Simulation summary

With HSE06, we obtain for GaNaTe₂ (P4̄m2) (biaxial ε∥ = +0.5%, (001) plane) a calculated band gap Eg of 1.1 eV.
Calculations on Ge₂Se₆Te (P3̄1m) with HSE06+D3(BJ) (remark: doubtful) yield a calculated band gap Eg of 0.3 eV.
Calculations on AsNi₃Sr₄ (Pmm2) (at the lattice parameters of Sr₄Ni₃P) with HSE06 yield a calculated band gap Eg of 0.0 eV.
Calculations on Cu₃TaZr₂ (P4/mmm) with r2SCAN+rVV10 yield a calculated band gap Eg of 0.0 eV.
Calculations on MgGa2SnN4 (Pmm2) with HSE06 yield a calculated band gap Eg of 1.9 eV.
With HSE06, we obtain for MgO₃Sn₂ (Pmn2₁) (biaxial ε∥ = +1%, (001) plane) a calculated band gap Eg of 2.0 eV.
With HSE06, we obtain for GeLaO₆Ta (P4₂nm) a calculated band gap Eg of 4.3 eV.
With HSE06, we obtain for CuAu-ordered CuInS2 (P-4m2) (+1.6% biaxial strain in the (001) plane) a calculated band gap Eg of 1.1 eV. In the lab, unstrained CuInS2 (tetragonal, I-42d) shows a band gap of 1.5 eV (direct).